Calculated properties

compound, symmetry, system, theory, result
InGaO3 II, -, "Ru at the Ga position, 1 in every 6 substituted", PBEsol+DMFT, largest paramagnetic-state d-shell local moment at long times 2.673 μB; largest unscreened (instantaneous) d-shell local moment 2.818 μB
CaCu2Al, R-3m, -, SOGGA, DOS within ~0.4 eV of E_F 0.441 states/eV per atom